NaHSe (P2_1/m) by DFT (r2SCAN) → computed smallest valence-to-conduction band gap at the same k-point 3.205 eV